Computed values

- dissociation step *Mo(C6H6)(CO) → *Mo(C6H6) + *CO on O/Mo(110) with 8.0 O atoms per nm² already on the surface, periodic surface cell of 1.12 square nanometres: RPBE//rev-vdW-DF2 (remark: the barrier may be too high, as the path starts above the reactants' lowest state; the layer rearranges into a higher form than its reference, and a lower one may exist; the clean surface was searched harder than the layer; it binds differently on the clean surface) transition-state destabilization relative to the clean surface, both energies referenced to the gas (positive = less stable) 1.58 eV
- the reaction Ru(C6H6)(chd)* + O* → Ru(cyclo[CH2CHCHCHCHCH])(C6H6)* + OH* on Ru(0001) precovered with 5.0 O per nm², 1.59 nm² cell, chd: 1,3-cyclohexadiene: RPBE//rev-vdW-DF2 (remark: the clean surface's cell may differ in width) transition-state destabilization relative to the clean surface, both energies referenced to the gas (positive = less stable) 0.01 eV